Computed values

[HSE06] sodium calcium uranium oxide Na2CaUO4 (space group P2/m): calculated band gap = 2.65 eV
[HSE06] Cs-Sn compound CsSn (space group I4_1/acd): calculated least direct gap = 1.14 eV, calculated band gap with spin-orbit coupling = 1.13 eV, calculated least direct gap with spin-orbit coupling = 1.13 eV
[r2SCAN+U shifted to the HSE06 gap] barium molybdenum oxide BaMoO3 (space group Cm): refractive index at 589 nm (perpendicular to the bc plane) = 2.28, refractive index at 589 nm (along b) = 2.26, refractive index at 589 nm (along c) = 2.77
[r2SCAN+rVV10] rubidium neodymium tin bromide RbNdSnBr6 (space group P312): distance to the next valence band = 1.10 eV
[r2SCAN] potassium sodium yttrium fluoride K2NaYF6 (space group Fm-3m): mean Bader charge (K) = 0.91 e, mean Bader charge (Na) = 0.90 e, mean Bader charge (Y) = 2.34 e, mean Bader charge (F) = -0.84 e
[r2SCAN] BaF6O4Zr3 (space group Fm-3m): field gradient's asymmetry (O) = 0.00, quadrupole coupling size (O) = 0.753 MHz, highest NQR line (O) = 0.226 MHz, field gradient Vzz (F) = 8.44 ×10²¹ V/m², field gradient's asymmetry (F) = 0.05
[r2SCAN] protactinium arsenide PaAs (space group Fm-3m): elastic constant (C11) = 314 GPa, elastic constant (C12) = 27.4 GPa, elastic constant (C44) = 34.5 GPa
[r2SCAN] Ca-Rh-Zn-Al compound Ca2Rh2ZnAl (space group Ibam): mean Bader basin volume (Ca) = 14.9 Å³, mean Bader basin volume (Rh) = 33.7 Å³, mean Bader basin volume (Zn) = 15.2 Å³, mean Bader basin volume (Al) = 7.7 Å³
[r2SCAN+U] Ca3Ni2O7 (space group Cmc21): plasma frequency = 0.54 eV, rms Fermi velocity = 0.99 ×10⁵ m/s, resistivity times mean free path = 219 ×10⁻¹⁶ Ω m², lowest plasma frequency = 0.16 eV, highest plasma frequency = 0.67 eV, resistivity times mean free path along best axis = 153 ×10⁻¹⁶ Ω m²
[r2SCAN+rVV10] SbTe5Y6 (space group C2/m): plasma frequency = 4.47 eV, rms Fermi velocity = 6.64 ×10⁵ m/s, resistivity times mean free path = 17.2 ×10⁻¹⁶ Ω m², lowest plasma frequency = 4.24 eV, highest plasma frequency = 4.66 eV, resistivity times mean free path along best axis = 16.2 ×10⁻¹⁶ Ω m²
[r2SCAN+rVV10] Ba-Pt-Bi compound BaPtBi3 (space group Pmn2_1): field gradient Vzz (Ba) = 5.87 ×10²¹ V/m², field gradient's asymmetry (Ba) = 0.72, quadrupole coupling size (Ba) = 33.5 MHz, highest NQR line (Ba) = 18.1 MHz
[r2SCAN] Y-Ir-Ga compound Y2Ir2Ga3 (space group C2/m): states at Fermi level with spin-orbit coupling = 0.44 per eV per atom
[r2SCAN+rVV10] C23H16S (space group P-1): volume = 9.7 Å³/atom
[r2SCAN] Sc-Rh-In-Ga compound Sc2Rh4InGa (space group P4/mmm): field gradient Vzz (Rh) = -0.27 ×10²¹ V/m², field gradient's asymmetry (Rh) = 0.82, field gradient Vzz (In) = 0.33 ×10²¹ V/m², field gradient's asymmetry (In) = 0.00, quadrupole coupling size (In) = 6.10 MHz, highest NQR line (In) = 1.02 MHz
[r2SCAN+rVV10] Cs2HIS (space group P2_1/m): electron effective mass = 0.51 m_e
[r2SCAN] Ti-Nb-Ru compound Ti2Nb3Ru (space group P6_3/mmc): unscreened plasma energy of free electrons = 3.12 eV, least unscreened plasma energy over polarisations = 2.42 eV, lowest plasmon = 18.25 eV, plasmonic quality −ε1/ε2 at 633 nm = 0.22, sunlight absorbed by an opaque piece = 36 %, daylight through a 10 nm film = 18 %
[r2SCAN] Ba-Ga-Al compound BaGa2Al4 (space group Cmmm): shear modulus = 37.2 GPa, Young's modulus = 90.0 GPa, Poisson ratio = 0.21, density = 4.34 g/cm³, hydrostatic bulk modulus = 51.5 GPa, universal anisotropy index = 0.58
[r2SCAN] Sc-Mg-Ag compound Sc5MgAg4 (space group P4/mmm): field gradient Vzz (Mg) = 0.27 ×10²¹ V/m², field gradient's asymmetry (Mg) = 0.00, quadrupole coupling size (Mg) = 1.29 MHz, highest NQR line (Mg) = 0.387 MHz
[r2SCAN+rVV10] C36H34N2NiO6 (space group P-1): elastic constant (C45) = 5.9 GPa, elastic constant (C46) = -2.1 GPa, elastic constant (C56) = -1.4 GPa
[r2SCAN] BaAg2Nb2O7 (space group Imm2): shear modulus = 46.6 GPa, Young's modulus = 124 GPa, Poisson ratio = 0.33, density = 6.23 g/cm³, hydrostatic bulk modulus = 114 GPa, universal anisotropy index = 1.0
[r2SCAN + SOC] magnesium ruthenium niobium oxide MgRuNbO6 (space group P4_2nm): magnetic anisotropy constant = -0.87 MJ/m³, magnetic anisotropy energy = -0.54 meV per magnetic atom
[r2SCAN] KNa2O2PS2 (space group C2): electron density of states mass = 0.42 m_e, effective density of conduction states at 300 K = 6.7e+18 per cm³, distance to the next conduction band = 1.36 eV, hole mass = 2.9 m_e, hole density of states mass = 3.8 m_e, effective density of valence states at 300 K = 1.9e+20 per cm³
[r2SCAN] La3Pd4Zn4 (space group Immm): shear modulus = 18.7 GPa, Young's modulus = 52.3 GPa, Poisson ratio = 0.40, density = 8.14 g/cm³, hydrostatic bulk modulus = 85.5 GPa, universal anisotropy index = 3.7
[r2SCAN+rVV10] Cs2Mn3Se4 (space group Ibam): magnetic moment = 0.00 μB/atom
[r2SCAN+rVV10] indium hafnium telluride InHfTe2 (space group R3m): states at the Fermi level = 0.45 per eV per atom
[r2SCAN] dicalcium cuprate (space group Immm): mean spins with what they induce (Cu) = 0.58 μB
[r2SCAN] Cs2EuV4O12 (space group P4/mmm): site moments (Eu) = 6.49 μB, site moments (V) = 0.08 μB
[r2SCAN+rVV10] KNa2Sn2Cl7 (space group Imm2): mean Bader charge (K) = 0.91 e, mean Bader charge (Na) = 0.88 e, mean Bader charge (Sn) = 1.32 e, mean Bader charge (Cl) = -0.76 e
[r2SCAN] Y-Ru-Cu compound Y6Ru5Cu (space group Cmmm): elastic constant (C11) = 173 GPa, elastic constant (C12) = 92.1 GPa, elastic constant (C13) = 67.6 GPa, elastic constant (C22) = 171 GPa, elastic constant (C23) = 70.8 GPa, elastic constant (C33) = 191 GPa
[r2SCAN+U] RaYb2Mn2O7 (space group I4/mmm): volume = 12.5 Å³/atom
[r2SCAN+rVV10] cesium silver tin bromide CsAgSnBr4 (space group P2_1/m): mean Bader charge (Cs) = 0.86 e, mean Bader charge (Ag) = 0.45 e, mean Bader charge (Sn) = 1.14 e, mean Bader charge (Br) = -0.61 e
[r2SCAN] Ti4GaC2Sb (space group P-6m2): absorption of a small sphere in water (400 to 700 nm) = 16 μm²/μm³, absorption of a small sphere in water (700 to 1350 nm) = 5.1 μm²/μm³